Ba4GeI4 in C2/m by r²SCAN+rVV10 (remark: without LO-TO splitting) -> highest optical phonon frequency at Γ 143 cm^-1
LaRh3 in R-3m by r²SCAN (remark: without LO-TO splitting) -> highest optical phonon frequency at Γ 258 cm^-1
GdB3O6 in C2/c by r²SCAN (remark: without LO-TO splitting) -> highest optical phonon frequency at Γ 1440 cm^-1
hexagonal GaO3Y in P6_3cm by r²SCAN (remark: without LO-TO splitting) -> highest optical phonon frequency at Γ 721 cm^-1